According to DFT-HSE06, Rb2SF6 in C2/m has a calculated direct gap E$_g$^dir of 6.28 eV.
Measurements on AgIO3 (Pca21) find a band gap of 3.4 eV (approximate value). According to DFT-HSE06, rhombohedral AgIO$_3$ in No. 148 has a calculated direct gap E$_g$^dir of 3.93 eV.
Experimentally, Li2SiF6 (trigonal, P321) has a density of 2.914 g/cm³ (X-ray density). According to DFT-HSE06, Li2SiF6 in P312 has a calculated direct gap E$_g$^dir of 10.96 eV, a density of 2.88 g cm⁻³ and an E$_{hull}$ (compound itself excluded from the hull) of 23 meV atom⁻¹.
At the DFT-HSE06 level, HfMoO4(TeO3) in P3 shows a calculated direct gap E$_g$^dir of 5.50 eV.